DFT results

RPBE//rev-vdW-DF2 gives the reaction Ni(CH2CHCH2)(Cp)* + H* → Ni(Cp)* + CH3CHCH2* on Ni/Si-terminated NiSi(010) (axes b < a < c) (remark: a lower path, on which other bonds change too, may exist; the barrier may be far too high, as the path may not begin at the reactant's lowest pose; only an estimate, as no saddle converged) an Ea relative to separately adsorbed reactants of 0.66 eV.
HSE06 gives iron at the boron position (Fe(B)) in c-BN (total spin moment of 4 μB in the +1 charge state and 5 μB in the 0 charge state, with a metastable structure in the +1 charge state) (remark: a lower electronic state was found) a (+/0) charge transition level above the VBM of 0.45 eV and a (+/0) charge transition level below the CBM of 5.34 eV.
rev-vdW-DF2 gives CHNH2 adsorbed on θ-CuAl2(101) (Al/Cu-terminated) a shortest C–Al bond length between adsorbate and surface of 1.96 Å, a shortest C–Cu bond length between adsorbate and surface of 2.03 Å, a shortest N–Al bond length between adsorbate and surface of 2.03 Å, a r(C–H) within the adsorbate of 1.10 Å, a r(C–N) within the adsorbate of 1.50 Å and a r(N–H) within the adsorbate of 1.03 Å.
HSE06 gives an yttrium–scandium defect pair (Y(Hf)–Sc(Hf)) in monoclinic HfO2 (P21/c) (charge -1, spin 1/2, about C1 symmetry, nucleus: Sc with 7 O at 2.06 to 2.26 Å, part of the defect, 2.15 Å from the atom with the most spin) (remark: transition-metal guests' couplings missed their lab check; this charge is never the stable one) a Fermi contact hyperfine coupling of ⁴⁵Sc of -13.0 MHz and an anisotropic hyperfine constant b of ⁴⁵Sc (A∥ = a + 2b) of 0.42 MHz.